According to PBEsol, AgPd3 (space group Pm-3m) has a Debye temperature (elastic) of 296.0 K.
At the LDA level, the neutral Hf vacancy (V(Hf)) in cubic perovskite HfSrO3 (40-atom cell) shows a net spin magnetic moment per cell of 2.069 μ_B and a largest atomic spin magnetic moment of 0.390 μ_B.
At the LDA level, D019 SnTi3 (space group P6_3/mmc, No. 194) shows a near-Fermi-level density of states (DOS, window half-width ≈ 0.4 eV) of 1.198 states/eV per atom.
According to PBE+D3(BJ), neutral O in an interstitial position (O(i)) in hexagonal TaSe2 (space group P6_3/mmc, No. 194) (24-atom cell) has a largest displacement of a host atom of 0.549 Å.
At the PBE level, Sc-site Ti (Ti(Sc)) (site 1 of 3) in orthorhombic InSc5N6 (space group Cmmm, No. 65) (1 in 10) shows a substitution energy of 0.58 eV.
According to LDA, the (101) surface of Co2B (space group I4/mcm) (4.8 Å film) has a work function Φ of 5.20 eV.
According to PBEsol, neutral C in an interstitial position (C(i)) in tetragonal NiCoSi4 (space group P4/mmm, No. 123) (24-atom cell) has a largest displacement of a host atom of 0.298 Å.
At the B3LYP level, trigonal GaInAsSb(11-20) (space group P3m1, No. 156) (8.6 Å film) shows a calculated lowest direct bandgap of 1.948 eV.
At the PBE+D3(BJ) level, the neutral W vacancy (V(W)) in hexagonal MoWS4 (space group P-6m2, No. 187) (under +3% of biaxial strain in the (0001) plane, 24-atom cell, from the pure elements) shows an E_form of 6.25 eV.
According to PET-OMat-S (machine-learned potential), S-site As (As(S)) (next to 1 Hg and 3 Mg) in rhombohedral HgMgS2 (space group R3m, No. 160) (1 in 14) has a substitution energy of 2.48 eV.
At the rVV10 level, PbGeSe2 (space group P21/m) shows a formation energy of -0.39 eV per atom.
At the PBEsol level, Ru-site Co (Co(Ru)) (next to 3 Pt and 9 Ru) in trigonal PtRhRu2 (space group P3m1, No. 156) (25% Co) shows an a of 2.692 Å, a unit-cell edge length c of 17.23 Å, a mean dopant–neighbour distance over the 12 closest atoms of 2.627 Å and a lattice volume change on a per-atom basis of -2.141 %.
According to rSCAN, Nb substituting for Ta (site 1 of 2) in HfTa2ZrSi4 (space group Pmm2) (under +2% of biaxial strain in the (001) plane ({10-10} on the underlying hexagonal axes), 25% Nb) has a near-Fermi-level density of states (DOS, window half-width ≈ 0.4 eV) of 0.419 states/eV per atom.
At the r²SCAN+D4 level, 2H-SiC(10-10) (space group P6_3mc, No. 186) (13.3 Å film, hydrogen-capped) shows an E_vac − E_CBM of 2.11 eV.
According to PBE, a (100) film of WMoSi4 (about 8 Å thick ({001} on the underlying tetragonal axes)) has an a of 3.224 Å, a b of 6.447 Å, a mean nearest-neighbor separation of 2.548 Å and a z_max − z_min of the atomic positions of 6.347 Å.
According to LDA, monoclinic Nb2Ta3(0 0 1) (space group C2/m, No. 12) (5.1 Å film) has a work function Φ of 4.09 eV.